Within DFT (r2SCAN), an oxygen divacancy in rutile tin dioxide (P42/mnm) (remark: v_O–v_O(+4) may not be converged) is found to have a metastable (4+/3+) CTL above the VBM of 0.69 eV. Cl on O's site in SrO3 (Aea2) (site 8b at 0.12 0.14 0.62) was studied in r2SCAN with HSE06 band edges (remark: further charges may be stable), where its number of singly occupied orbitals in the 0 charge state equals 1 and its number of singly occupied orbitals in the -1 charge state equals 0.00. Ga on Hf's site in HfZrO4 (Pc) (an ordered alloy) was studied in DFT (r2SCAN), where its metastable (-/2-) CTL above the VBM equals 4.62 eV. Within hybrid DFT (HSE06), a C-on-P substitution in monoclinic CuSi2P3 (Cc) (position 4a, x/a = 0.12, y/b = 0.25, z/c = 0.88) is found to have a (0/-) CTL above the VBM of 0.05 eV and a (0/-) CTL below the CBM of 0.93 eV. A F-on-O substitution in monoclinic SnHfSi2O7 (C2) (Wyckoff 4c, x = 0.14, y = 0.19, z = 0.26) was studied in hybrid DFT (HSE06) (remark: further charges may be stable), where its (+/-) CTL above the VBM equals 3.08 eV and its (+/-) CTL below the CBM equals 1.08 eV. a (001)-oriented orthorhombic Fe3CaO5 surface (Cmcm) (CaO-terminated, with O beneath, from the bulk band edges) was studied in r2SCAN+U, where its ionization energy equals 3.39 eV. Within DFT (r2SCAN), a (001)-oriented tetragonal Zr3Ba4O10 surface (I4/mmm) (O-terminated, with Ba beneath) is found to have a shift of the outer O atoms toward the vacuum, relative to the slab midplane of -0.03 Å. Within hybrid DFT (HSE06), the (001) surface plane of orthorhombic boron thiophosphate (BPS4) (I222) (terminated by 2 S, with BP beneath, from the bulk band edges) is found to have an ionization energy of 6.57 eV.